Simulation summary

SiH2(NEt2)2 adsorbed on fluorinated β-Ga2O3(010), with 2.9 terminal F and 8.7 bridging F per nm², molecularly adsorbed at 0.49 per nm²
functional: r2SCAN+rVV10
remark: the surface is metastable, as it has a lower form
shortest N-Ga bond length between adsorbate and surface: 2.03 Å
shortest Si-F bond length between adsorbate and surface: 1.78 Å
largest change in Si–N bond distance upon adsorption: 0.209 Å
largest change in C–N bond distance upon adsorption: 0.064 Å
largest change in Si–H bond distance upon adsorption: -0.021 Å